{"compound": "copper (Cu)", "space_group": "Fm3̄m, #225", "system": "brittle cleavage along a (111) sheet of Ir solutes occupying Cu lattice sites, 4.52 Ir per nm² or 1 per 4 primitive cells of the plane, neutral cell, cut between atomic planes 2.06 Å apart, with Ir on the relaxed surface after cleaving", "method": "r2SCAN", "WF (of the face with Ir) [eV]": 5.1}
{"compound": "interstitial H near the a-HfO₂/a-InGaZn₄O₇ interface", "system": "5.8 Å into the amorphous HfO2 from interface 2, bonded to 1 O at charge +1, bonded to 2 Hf at charge -1, Fermi level at the VBM of amorphous InGaZn4O7, against H2 molecules", "method": "HISS", "remark": "one site in one model; its depth differs with its charge; not checked against measurements", "ΔHf (q = +1) [eV]": -4.09}